Calculated properties

* zeta-Mn2N: r2SCAN absolute value of the nuclear quadrupole coupling constant of nitrogen 0.394 MHz, position of the highest-frequency peak in the nitrogen NQR spectrum 0.339 MHz
* Sc3PtAl3Sn2 (space group P-62m): r2SCAN absolute value of the nuclear quadrupole coupling constant of aluminum 6.43 MHz, position of the highest-frequency peak in the aluminum NQR spectrum 1.93 MHz, zz component of the Sn electric-field-gradient tensor in its principal axis system -12.0 ×10²¹ V/m², ηQ(Sn) 0.00